{"formula": "SiO2 (amorphous, surface OH: 4.1 nm⁻²)", "case": "band of the Hf-N stretch of N bonded to two C and Hf (mixed with the rock of CH3 bonded to C; the higher in wavenumber of 2 such; one mode per cell) at the reacting site before the step O-H* + O-Hf(NEtMe)3* → (O)2Hf(NEtMe)2* + HNEtMe (earlier: Hf(NEtMe)4 binds at O-H and loses NEtMe as HNEtMe), simulation cell of 1.5 nm²", "xc": "rev-vdW-DF2", "remark": "not checked against measurements; one small patch, and a learned potential made the glass", "infrared band strength per cell for out-of-plane polarisation [km/mol]": 12}
{"formula": "amorphous Si3N4 with 4.3 NH2 and 4.3 NH per nm²", "case": "band of the rock of CH3 bonded to N (the 2nd highest in wavenumber of 4 such; one mode per cell) at the reacting site after the step N-H* + Hf(NMe2)4 → N-Hf(NMe2)3* + HNMe2, 1.2 nm² cell", "xc": "DFT-PBEsol", "remark": "not checked against measurements; one small patch, and a learned potential made the glass; the product may have lower forms; rough, from few k-points", "infrared intensity per cell, sum of the two in-plane polarizations [km/mol]": 6.1}
{"formula": "pristine Ru(0001)", "case": "band of the bend of CH bonded to two C and two Ru (mixed with the skeletal bend at CH bonded to two C and two Ru; bend of CH bonded to two C and Ru; the lower in wavenumber of 2 such; one mode per cell) at the reacting site after the step RuCp2 → Ru(C5H5)* + C5H5*, simulation cell of 1.0 nm²", "xc": "r2SCAN+rVV10", "remark": "not checked against measurements; the product may have lower forms", "infrared band strength per cell for out-of-plane polarisation [km/mol]": 0.2}
{"formula": "amorphous InGaZnO4 with 6.9 OH per nm²", "case": "band of the torsion of OH bonded to Ga (one mode per cell) at the reacting site before the step O-ZrCl3* + H2O → O-ZrCl2(OH)* + HCl (earlier: ZrCl4 binds at O-H and loses Cl as HCl), 1.2 nm² cell", "xc": "DFT-PBEsol", "remark": "not checked against measurements; one small patch, and a learned potential made the glass; other bonds also changed, which the equation doesn't show; rough, from few k-points", "infrared intensity per cell, sum of the two in-plane polarizations [km/mol]": 59}